DFT results

Q: What does r²SCAN give for the (11-20) surface of BaSrPtGe (R3m) (6.6 Å film)?
A: The density of states within about 0.2 eV of the Fermi level is 0.905 states/eV per atom.

Q: What does r2SCAN+SOC give for the Pd_Pt defect (site 2 of 2) in orthorhombic Pt2Al (Pnma, orthorhombic) (6.25% Pd)?
A: The density of states within about 0.4 eV of the Fermi level is 0.349 states/eV per atom.

Task: estimate the GGA-PBEsol result for a neutral Ga vacancy (site 1 of 3) in Ba2Pd3Ga4Sn (C222) (30-atom cell, from the pure elements).
Answer: formation energy 1.5 eV

Q: What does AM05 give for the C_N defect in trigonal HfTiN (P3m1, trigonal) (1 in 9) (remark: doubtful: it includes the strain energy of another functional's geometry)?
A: The substitution energy is 2.0 eV.

Q: What does r²SCAN give for a neutral Al-on-Ir antisite (8-fold site) in TaIr5Al4 (P4/mmm) (40-atom cell)?
A: The mean outward shift of the defect site's first shell of neighbours is 0.046 Å and the largest shift of a host atom is 0.048 Å.

Task: estimate the mBEEF result for rhombohedral VMo4 (0001) (R-3m, rhombohedral) (8.9 Å film).
Answer: density of states within about 0.2 eV of the Fermi level 0.909 states/eV per atom

Task: estimate the r2SCAN+D3(BJ)-ATM result for tetragonal Zr4PdAu (110) (P4/mmm, tetragonal) (7.0 Å film).
Answer: work function 3.7 eV

Task: estimate the N12 result for tetragonal Rb2NaMnF6 (I4/mmm, tetragonal).
Answer: calculated widest gap near the Fermi level 1.344 eV and calculated gap between filled and empty levels 0.568 eV